Calculated properties

Al2SbAs (P-4m2), Se on Sb's site, an ordered alloy by HSE => shortest Se–Al bond length, q = +1 2.58 angstrom, Se displacement from the ideal lattice site, charge state +1 0.01 angstrom